formula, symmetry, method, remark, enthalpy of formation [eV per atom]
Zn2PbCs2Se4, C2/m, BLYP, doubtful: it includes the strain energy of another functional's geometry, -0.85
Sn2SSe3, Pm, r2SCAN+D3(BJ), -, -0.48
HfSeH2, Pmn21, r2SCAN+SOC, -, -0.85
IrCoTa10, C2/m, r2SCAN+rVV10, -, -0.15
Au2ScSb, P4/mmm, DFT-PBEsol, -, -0.55
TiNb5CN5, P3m1, DFT-PBEsol, -, -1.20
Mg4RhCd, P4/mmm, DFT (r2SCAN), -, -0.24
Mo3Sb, Pm-3n, DFT-PBEsol, -, 0.07